Computed values

Sc3As2S [No. 164]; HSE12s; theoretical band gap Eg: 0.00 eV
InGaO3 II, +1.5% shear strain between [1-100] and [0001]; GGA-PBEsol; elastic strain energy: 0.749 meV atom⁻¹; shear component of the stress tensor: 1.385 GPa
CdPbP2 [P-4m2]; r²SCAN; reflectance R at λ = 589 nm: 32.29 %; index of refraction at 589 nm: 3.090; k (589 nm): 1.235; index of refraction at 193 nm: 1.383; k (193 nm): 2.271
KU2Te6 [No. 71]; GGA-PBEsol; theoretical band gap Eg: 0.00 eV
PbBiSe2F [No. 129]; WC; threshold energy for strong absorption (10 per micrometer): 1.059 eV; reflectance R at λ = 589 nm: 49.24 %; index of refraction at 589 nm: 3.482; k (589 nm): 2.712; index of refraction at 193 nm: 1.074; k (193 nm): 1.691
Sr2NiO4 [No. 139], spins alternating (001) planes; GGA-PBEsol; average volume per atom: 12.5 Å³/atom
Mg2LaTaO6 [No. 148], at 5 GPa; DD-RSH-CAM; threshold energy for strong absorption (10 per micrometer): 7.274 eV; reflectance R at λ = 589 nm: 9.275 %; index of refraction at 589 nm: 1.876; k (589 nm): 0.000; index of refraction at 193 nm: 2.273; k (193 nm): 0.000
magnesium germanium arsenide [No. 115]; PBEsol+D3; average volume per atom: 24.0 Å³/atom